Computed values

Formula, Space group, Theory, Elastic stiffness constant C33 [GPa], Elastic stiffness constant C44 [GPa], Elastic stiffness constant C66 [GPa], experiment
Ca5(PO4)3F, P63/m, BEEF-vdW, 159, 34.9, 45.2, "C33 = 180.5 GPa (fluorapatite, single crystal, 298 K), C44 = 44.3 GPa (apatite), C66 = 49.5 GPa (fluorapatite, sonic velocity)"
B32 LiIn, -, optB86b-vdW, 37.7, 27.7, 27.7, "C44 = 26.66 GPa (single crystal, 293 K, ultrasonic)"
NaCl-type rubidium iodide, -, r2SCAN0, 27.7, 3.1, 3.1, "C44 = 2.9 GPa (single crystal, 298 K, adiabatic)"
HgIn2Te4, I-42m, r2SCAN+D4, 38.9, 18.7, 25.7, "C33 = 44.7 GPa (defect stannite, single crystal, 77 K or room temperature, ultrasonic pulse superposition), C44 = 21.4 GPa (defect stannite, single crystal, ultrasonic pulse superposition), C66 = 24.1 GPa (defect stannite, single crystal, 77 K, ultrasonic)"